α-eucryptite (AlLiSiO4) (R3) by r²SCAN → elastic stiffness constant C11 163 GPa, elastic stiffness constant C12 76.8 GPa, elastic stiffness constant C13 47.8 GPa, elastic stiffness constant C33 221 GPa, elastic stiffness constant C44 45.9 GPa, elastic stiffness constant C14 0.3 GPa
HfBa5N4F2 (Amm2) by r²SCAN → elastic stiffness constant C11 93.9 GPa, elastic stiffness constant C12 46.1 GPa, elastic stiffness constant C13 37.9 GPa, elastic stiffness constant C22 78.8 GPa, elastic stiffness constant C23 40.6 GPa, elastic stiffness constant C33 119 GPa
ordered CuIn0.5Al0.5Se2 (I-4) by r²SCAN → elastic stiffness constant C11 88.2 GPa, elastic stiffness constant C12 54.2 GPa, elastic stiffness constant C13 56.0 GPa, elastic stiffness constant C33 88.7 GPa, elastic stiffness constant C44 37.0 GPa, elastic stiffness constant C66 36.4 GPa
Mn4Be3Si3O12Se (P-43n) by r2SCAN+U and HSE06 → elastic stiffness constant C11 170 GPa, elastic stiffness constant C12 96.6 GPa, elastic stiffness constant C44 54.3 GPa
BiSiF7 (P21) by r²SCAN → elastic stiffness constant C44 25.6 GPa, elastic stiffness constant C55 33.8 GPa, elastic stiffness constant C66 65.7 GPa, elastic stiffness constant C15 11.0 GPa, elastic stiffness constant C25 8.7 GPa, elastic stiffness constant C35 -6.8 GPa
ordered HgGe0.5Si0.5P2 (I-4) by r²SCAN → elastic stiffness constant C11 120 GPa, elastic stiffness constant C12 58.0 GPa, elastic stiffness constant C13 62.6 GPa, elastic stiffness constant C33 112 GPa, elastic stiffness constant C44 56.7 GPa, elastic stiffness constant C66 57.2 GPa
Ag3BiS3 (R3c) by r²SCAN → elastic stiffness constant C11 52.3 GPa, elastic stiffness constant C12 30.2 GPa, elastic stiffness constant C13 26.6 GPa, elastic stiffness constant C33 31.9 GPa, elastic stiffness constant C44 11.6 GPa, elastic stiffness constant C14 0.3 GPa
ordered Zr0.5Ti0.5S3 (Pm) by r2SCAN+rVV10 and r2SCAN → elastic stiffness constant C44 20.3 GPa, elastic stiffness constant C55 10.1 GPa, elastic stiffness constant C66 32.9 GPa, elastic stiffness constant C15 -0.2 GPa, elastic stiffness constant C25 0.6 GPa, elastic stiffness constant C35 1.7 GPa
RuBa2O5 (I4mm) by r²SCAN → elastic stiffness constant C11 107 GPa, elastic stiffness constant C12 46.1 GPa, elastic stiffness constant C13 31.8 GPa, elastic stiffness constant C33 73.5 GPa, elastic stiffness constant C44 17.2 GPa, elastic stiffness constant C66 21.3 GPa
MoBiO4 (Pnc2) by r2SCAN+U and HSE06 → elastic stiffness constant C11 226 GPa, elastic stiffness constant C12 121 GPa, elastic stiffness constant C13 58.3 GPa, elastic stiffness constant C22 207 GPa, elastic stiffness constant C23 79.5 GPa, elastic stiffness constant C33 127 GPa
Ag3WO3F3 (R3) by r²SCAN → elastic stiffness constant C11 104 GPa, elastic stiffness constant C12 81.2 GPa, elastic stiffness constant C13 44.5 GPa, elastic stiffness constant C33 52.3 GPa, elastic stiffness constant C44 6.7 GPa, elastic stiffness constant C14 -1.9 GPa
FeTa3P6O24 (R3) by r2SCAN+U and HSE06 → elastic stiffness constant C11 147 GPa, elastic stiffness constant C12 29.0 GPa, elastic stiffness constant C13 50.6 GPa, elastic stiffness constant C33 70.4 GPa, elastic stiffness constant C44 54.9 GPa, elastic stiffness constant C14 -11.7 GPa
HgAg2GeTeS3 (Cm) by r2SCAN+rVV10 and r2SCAN → elastic stiffness constant C46 -0.7 GPa
CeB4O8H2Cl (Cc) by r2SCAN+U and HSE06 → elastic stiffness constant C11 210 GPa, elastic stiffness constant C12 40.8 GPa, elastic stiffness constant C13 34.5 GPa, elastic stiffness constant C22 212 GPa, elastic stiffness constant C23 38.4 GPa, elastic stiffness constant C33 120 GPa
CdAg2SiO4 (I-4) by r²SCAN → elastic stiffness constant C16 1.2 GPa
AlGaMgSe4 (I-4) by r2SCAN+rVV10 and r2SCAN → elastic stiffness constant C16 2.1 GPa
Sn2SeS3 (Pm) by r2SCAN+rVV10 and r2SCAN → elastic stiffness constant C46 -0.9 GPa
CuBSe2 (Pna21) by r²SCAN → elastic stiffness constant C44 50.8 GPa, elastic stiffness constant C55 46.8 GPa, elastic stiffness constant C66 54.4 GPa
Cd4OS3 (Pmn21) by r²SCAN → elastic stiffness constant C44 15.0 GPa, elastic stiffness constant C55 15.3 GPa, elastic stiffness constant C66 15.1 GPa
LiZnPS4 (lithium zinc thiophosphate) (I-4) by r²SCAN → elastic stiffness constant C16 -3.6 GPa
ordered CuAlTe0.5S1.5 (C2) by r²SCAN → elastic stiffness constant C44 46.1 GPa, elastic stiffness constant C55 31.2 GPa, elastic stiffness constant C66 47.3 GPa, elastic stiffness constant C15 -12.9 GPa, elastic stiffness constant C25 1.6 GPa, elastic stiffness constant C35 14.1 GPa
ordered LiTa0.125Nb0.875O3 (R3) by r²SCAN → elastic stiffness constant C15 0.2 GPa
GaNi2Ti2Sb (I-42d) by r²SCAN → elastic stiffness constant C11 250 GPa, elastic stiffness constant C12 90.9 GPa, elastic stiffness constant C13 89.4 GPa, elastic stiffness constant C33 246 GPa, elastic stiffness constant C44 83.8 GPa, elastic stiffness constant C66 84.5 GPa
Se2S (P21) by r2SCAN+rVV10 and r2SCAN → elastic stiffness constant C11 19.7 GPa, elastic stiffness constant C12 5.6 GPa, elastic stiffness constant C13 10.4 GPa, elastic stiffness constant C22 20.8 GPa, elastic stiffness constant C23 11.3 GPa, elastic stiffness constant C33 93.7 GPa